Al2SiO5 in the amorphous state, reaction Al-O + HBr → Al-Br + H-O of one molecule with one Al-O bond, one typical bond, r = 1.75 Å, θ(Al–O–Al) = 93°/146° to it, nearest neighbors of attacked Al: 4 O, of leaving O: 3 Al by PBE0-D3(BJ) on r2SCAN+rVV10 geometries (remark: a learned potential made the glass) => calculated gap of the cell at Γ (before the molecule comes) 6.51 eV
hexagonal La2O3 in P-3m1, Ge on La's site next to a vacancy of La, charge -1, spin 1/2, about C1 symmetry, nucleus: Ge with 4 O at 1.76 to 1.79 Å, part of the defect, 3.37 Å from the atom with the most spin by DD-PBE0 on HSE06 geometries (remark: this charge is never the stable one) => quadrupole coupling eQVzz/h of ⁷³Ge -19.6 MHz, net spin on the atom (in its Voronoi cell) -0.002 electrons